| formula | space group | case | functional | result |
|---|---|---|---|---|
| β-zirconium monosilicide | - | (0 1 0) surface plane, d_slab = 10.0 Å | GGA-PBE | ⟨d_NN⟩ 2.675 Å; film thickness measured between the outermost atomic centers 7.452 Å; minimum distance between any two atoms 2.650 Å |
| YNiAl | P6̄2m | - | LDA | calculated E_gap 0.0 eV |
| ordered NiGe₀.₅Si₀.₅ | Pmn2₁ | - | SevenNet-0 (machine-learned potential) | bulk elastic modulus 148 GPa |
| filled skutterudite LaOs₄As₁₂ | - | Os(As)⁰ defect, 34-site supercell | r²SCAN | average outward movement of the atoms coordinating the defect site -0.105 Å; greatest distance moved by any host atom 0.153 Å |